Simulation summary

CuAgHgSiSeTe3 (space group P1)
functional: PET-OMAD-S (machine-learned potential)
remark: without LO-TO splitting
highest phonon wavenumber at q = 0 (without LO–TO splitting): 365 cm⁻¹

scandium gallium oxide (Sc₃GaO₆) (space group Cmc2₁), external pressure of 12 GPa
functional: DFT (PBEsol)
remark: without LO-TO splitting
highest phonon wavenumber at q = 0 (without LO–TO splitting): 736 cm⁻¹